crystal & functional & remark & result \\
\hline
gas-phase reaction ScCl2(NEt2) → ScCl2 + NEt2 & a collision-limit estimate on r2SCAN-D4//PBE0-D3(BJ) & not checked against measurements & log10 of an upper bound on the high-pressure rate constant in s⁻¹ (200 °C) -20.0; log10 of an upper bound on the high-pressure rate constant in s⁻¹ (300 °C) -13.1; log10 of an upper bound on the high-pressure rate constant in s⁻¹ (400 °C) -8.3 \\
gas-phase reaction WCl4(OiPr)2 → WCl3(OiPr)2 + Cl & a collision-limit estimate on ωB97M(2)//PBE0-D3(BJ) & not checked against measurements; the functionals disagree widely & log10 of an upper bound on the high-pressure rate constant in s⁻¹ (200 °C) -10.7; log10 of an upper bound on the high-pressure rate constant in s⁻¹ (300 °C) -5.7; log10 of an upper bound on the high-pressure rate constant in s⁻¹ (400 °C) -2.2 \\
gas-phase reaction AlMe2(SiCl3) → AlMe2 + SiCl3 & a collision-limit estimate on CCSD(T)//PBE0-D3(BJ) & not checked against measurements & log10 of an upper bound on the high-pressure rate constant in s⁻¹ (200 °C) -16.5; log10 of an upper bound on the high-pressure rate constant in s⁻¹ (300 °C) -10.4; log10 of an upper bound on the high-pressure rate constant in s⁻¹ (400 °C) -6.2 \\
the gas-phase reaction [HfCl4]2 → 2 HfCl4 & a collision-limit estimate on r2SCAN-D4//PBE0-D3(BJ) & not checked against measurements; at the collision or kT/h limit & log10 of an upper bound on the high-pressure rate constant in s⁻¹ (200 °C) 13.0 \\